Simulation summary

[PET-OMat-S (machine-learned potential)] B4SbAsP2 (Pm), 1 + 1 superlattice: polycrystalline shear modulus in the Voigt-Reuss-Hill approximation = 118.9 GPa, isotropic Young's modulus in the Voigt–Reuss–Hill (VRH) scheme = 274.0 GPa, highest zone-center phonon frequency of the computed cell = 776.9 cm⁻¹, Hill-averaged Poisson ratio = 0.152, empirically estimated Vickers hardness = 17.96 GPa, v_L (polycrystal) = 7.994 km/s
[BLYP] bismuth sesquioxide (P-3m1): polycrystalline shear modulus in the Voigt-Reuss-Hill approximation = 29.30 GPa, isotropic Young's modulus in the Voigt–Reuss–Hill (VRH) scheme = 80.74 GPa, C11 = 166.9 GPa, C12 = 99.49 GPa, C13 = 83.00 GPa, C33 = 136.9 GPa; vs experiment: Bi2O3 (β (tetragonal)): Young's modulus = 90 GPa (490 nm film on fused quartz, (021) oriented, nanoindentation)
[MACE-MPA-0 (machine-learned potential)] TaPt3 (P-6m2): polycrystalline shear modulus in the Voigt-Reuss-Hill approximation = 48.05 GPa, isotropic Young's modulus in the Voigt–Reuss–Hill (VRH) scheme = 134.6 GPa, C11 = 306.3 GPa, C12 = 207.4 GPa, C13 = 163.3 GPa, C33 = 358.7 GPa
[PET-OMat-S (machine-learned potential)] Nb2Ru4TiAl (P4/mmm), periodic 1/1 multilayer: polycrystalline shear modulus in the Voigt-Reuss-Hill approximation = 90.72 GPa, isotropic Young's modulus in the Voigt–Reuss–Hill (VRH) scheme = 239.0 GPa, C11 = 335.3 GPa, C12 = 148.1 GPa, C13 = 168.7 GPa, C33 = 319.9 GPa
[MACE-MPA-0 (machine-learned potential)] ZrTiNi2Pd2 (Cmmm), periodic 1/1 multilayer: polycrystalline shear modulus in the Voigt-Reuss-Hill approximation = 49.26 GPa, isotropic Young's modulus in the Voigt–Reuss–Hill (VRH) scheme = 131.5 GPa, highest zone-center phonon frequency of the computed cell = 217.9 cm⁻¹, Hill-averaged Poisson ratio = 0.334, v_L (polycrystal) = 4.843 km/s, polycrystalline transverse sound velocity = 2.416 km/s
[EAM (force field)] W8CoNi (P4/m), periodic 1/1 multilayer: polycrystalline shear modulus in the Voigt-Reuss-Hill approximation = 118.4 GPa, isotropic Young's modulus in the Voigt–Reuss–Hill (VRH) scheme = 302.9 GPa, Hill-averaged Poisson ratio = 0.280, v_L (polycrystal) = 4.737 km/s, polycrystalline transverse sound velocity = 2.620 km/s, elastic-constant Debye temperature T_D = 350.1 K
[PET-MAD-S 1.6 (machine-learned potential)] CsAlAsH (P3m1): polycrystalline shear modulus in the Voigt-Reuss-Hill approximation = 22.40 GPa, isotropic Young's modulus in the Voigt–Reuss–Hill (VRH) scheme = 55.61 GPa, C11 = 81.59 GPa, C12 = 22.25 GPa, C13 = 19.98 GPa, C33 = 46.47 GPa
[SevenNet-l3i5 (machine-learned potential)] Nb5Mn (Cmmm): polycrystalline shear modulus in the Voigt-Reuss-Hill approximation = 21.41 GPa, isotropic Young's modulus in the Voigt–Reuss–Hill (VRH) scheme = 61.72 GPa, Hill-averaged Poisson ratio = 0.442, v_L (polycrystal) = 4.956 km/s, polycrystalline transverse sound velocity = 1.600 km/s, elastic-constant Debye temperature T_D = 210.1 K
[PET-MAD-S 1.6 (machine-learned potential)] NbMo2Al (P4/mmm): polycrystalline shear modulus in the Voigt-Reuss-Hill approximation = 73.62 GPa, isotropic Young's modulus in the Voigt–Reuss–Hill (VRH) scheme = 193.6 GPa, C11 = 297.2 GPa, C12 = 90.22 GPa, C13 = 135.1 GPa, C33 = 253.0 GPa
[SevenNet-l3i5 (machine-learned potential)] SrIrRhB2 (F222), periodic 1/1 multilayer: polycrystalline shear modulus in the Voigt-Reuss-Hill approximation = 34.75 GPa, isotropic Young's modulus in the Voigt–Reuss–Hill (VRH) scheme = 96.54 GPa, highest zone-center phonon frequency of the computed cell = 742.5 cm⁻¹, Hill-averaged Poisson ratio = 0.389, v_L (polycrystal) = 4.715 km/s, polycrystalline transverse sound velocity = 2.008 km/s